Computed values

compound & case & method & remark & log10 of the reactive sticking probability at 300 °C, assuming no blocking by the layer \\
\hline
the reaction HCOOH* → COOH* + H* on Ru(0001) precovered with 0.6 cymene per nm² & 1.59 nm² cell, cymene: p-cymene & harmonic transition-state theory on rev-vdW-DF2 & this method missed its lab check on clean surfaces' barriers; any barrier to entering the layer is left out & 0.0 \\
step HCOOH* → CHOH* + O* on hfac-precovered Rh(111) (1.3 hfac/nm²) & 1.57 nm² cell, hfac: hexafluoroacetylacetonate & harmonic transition-state theory on r2SCAN+rVV10//rev-vdW-DF2 & the same calculation in rev-vdW-DF2 missed its lab check on clean surfaces' barriers; the barrier may be too high, as the path starts above the reactants' lowest state; any barrier to entering the layer is left out; the slab's lower magnetic state isn't used & -4.4 \\
reaction IrCp(CO)2* → IrCp(CO)* + CO* on Ir(111) precovered with 5.0 O per nm² & in-plane cell area 1.61 nm² & harmonic transition-state theory on r2SCAN+rVV10//rev-vdW-DF2 & the same calculation in rev-vdW-DF2 missed its lab check on clean surfaces' barriers; may be too fast, as any rise to the separated fragments isn't counted & 0.0 \\
decomposition of Si$_{2}$H$_{6}$* to SiH$_{3}$SiH$_{2}$* + H* over Ni/Si-terminated NiSi(111) in the presence of coadsorbed PF$_{3}$ (2.6 nm⁻²) & in-plane cell area 1.16 nm² & harmonic transition-state theory on RPBE//rev-vdW-DF2 & the layer rearranges into a higher form than its reference, and a lower one may exist; any barrier to entering the layer is left out & -13.7 \\
the reaction Ni(dmap)2* → Ni(dmap)* + dmap* on Al/Ni-terminated NiAl(110) precovered with 4.9 C2H5 per nm² & 1.64 nm² cell, dmap: 1-dimethylamino-2-propoxide & harmonic transition-state theory on optB88-vdW//rev-vdW-DF2 & the same calculation in rev-vdW-DF2 missed its lab check on clean surfaces' barriers; the layer rearranges into a higher form than its reference, and a lower one may exist; any barrier to entering the layer is left out; the saddle is mainly another motion than the bond's breaking; may be too fast, as any rise to the separated fragments isn't counted; DFT didn't follow the whole path & -3.7 \\
loss of one F atom from adsorbed MoF$_{6}$ to the Mo(321) surface, leaving MoF$_{5}$* and F*, at a CH$_{3}$ precoverage of 5.4 per nm² & in-plane cell area 1.11 nm² & harmonic transition-state theory on r2SCAN+rVV10//rev-vdW-DF2 & the same calculation in rev-vdW-DF2 missed its lab check on clean surfaces' barriers; may be too fast, as any rise to the separated fragments isn't counted; further bonds break past the saddle & 0.0 \\
reaction Co(Me-amd)2* → Co(CH3NC(CH2)NCH3)(Me-amd)* + H* on Si-terminated CoSi2(111) precovered with 6.1 I per nm² & 1.49 nm² cell, Me-amd: N,N'-dimethylacetamidinate & harmonic transition-state theory on rev-vdW-DF2 & this method missed its lab check on clean surfaces' barriers; the surface itself rearranges; the search may have missed a lower arrangement of the layer; may be too fast, as any rise to the separated fragments isn't counted & -15.3 \\